First-principles data

According to r2SCAN+SOC, Ta<sub>2</sub>NbN<sub>3</sub> (space group Cm) has a DOS near E<sub>F</sub> (about ±0.2 eV) of 0.030 states/eV per atom.
According to DFT (LDA), CaAuSi<sub>3</sub> (space group I4mm) has a DOS near E<sub>F</sub> (about ±0.2 eV) of 0.268 states/eV per atom.
According to DFT-PBEsol, ZnSc2Au (space group Fm-3m) has a DOS near E<sub>F</sub> (about ±0.2 eV) of 0.736 states/eV per atom, a Fermi velocity averaged over the Fermi surface of 3.911 10⁵ m/s, a direction-averaged Drude plasma frequency of 4.668 eV and a ⟨ρλ⟩ (orientational average) of 10.86 10⁻¹⁶ Ω m².
According to HISS, ScRhPt2 intermetallic (space group No. 123) (ε = +2% along [100], all other strain components zero) has a DOS near E<sub>F</sub> (about ±0.2 eV) of 0.560 states/eV per atom, a Fermi velocity averaged over the Fermi surface of 5.914 10⁵ m/s, an energy relative to the unstrained structure of 6.167 meV per atom and a uniaxial stress (tension positive) of 6.388 GPa.
At the DFT-r2SCAN level, SrNi2Al (space group R-3m) shows a DOS near E<sub>F</sub> (about ±0.2 eV) of 0.564 states/eV per atom, a Fermi velocity averaged over the Fermi surface of 4.228 10⁵ m/s, a direction-averaged Drude plasma frequency of 4.757 eV, a Drude ħω_p (ab-plane component) of 5.652 eV, a c-axis unscreened plasma energy of 1.996 eV and a ⟨ρλ⟩ (orientational average) of 12.80 10⁻¹⁶ Ω m².
At the r2SCAN+SOC level, InGa<sub>2</sub>NAs<sub>2</sub> (space group Imm2) (shear strain of +2.25% between the [100] and [001] directions) shows a DOS near E<sub>F</sub> (about ±0.2 eV) of 0.042 states/eV per atom, an energy relative to the unstrained structure of 1.787 meV per atom and a shear stress component of 1.273 GPa.
At the HISS level, CrGe (space group P213) (+0.5% biaxial strain in the (001) plane) shows a DOS near E<sub>F</sub> (about ±0.2 eV) of 0.385 states/eV per atom, a degree of spin polarisation around E<sub>F</sub> of -5.73 % and a largest single-site spin moment (m<sub>max</sub>) of 3.908 Bohr magnetons.
According to HISS+SOC, Ba<sub>2</sub>RhPd (space group R3m) (under uniaxial strain of +2.25% in the [1-100] direction, other dimensions fixed) has a DOS near E<sub>F</sub> (about ±0.2 eV) of 0.552 states/eV per atom, a Fermi velocity averaged over the Fermi surface of 3.357 10⁵ m/s, an energy relative to the unstrained structure of 3.274 meV per atom and a uniaxial stress (tension positive) of 1.104 GPa.
At the HSEsol level, AgTi<sub>5</sub> (space group P-6m2) shows a DOS near E<sub>F</sub> (about ±0.2 eV) of 0.692 states/eV per atom.
At the rVV10 level, Hf2SSe2Te (space group P3m1) (on the lattice of Ge2SSe2Te) shows a DOS near E<sub>F</sub> (about ±0.2 eV) of 0.265 states/eV per atom.
According to DFT-r2SCAN, W2N (space group P63/mmc) (+0.8% biaxial strain in the (0001) plane) has a DOS near E<sub>F</sub> (about ±0.2 eV) of 0.605 states/eV per atom, an energy relative to the unstrained structure of 3.630 meV per atom and a ⟨σ<sub>∥</sub>⟩ (tension positive) of 5.897 GPa.
According to DFT-PBEsol, Cr3Si-type Nb<sub>3</sub>Sb (at 2 gigapascals) has a DOS near E<sub>F</sub> (about ±0.2 eV) of 0.572 states/eV per atom, a G<sub>H</sub> of 94.03 GPa, a Hill Young's modulus E<sub>H</sub> of 243.4 GPa, a C<sub>11</sub> of 354.3 GPa, a C<sub>12</sub> of 118.6 GPa and a C<sub>44</sub> of 80.83 GPa.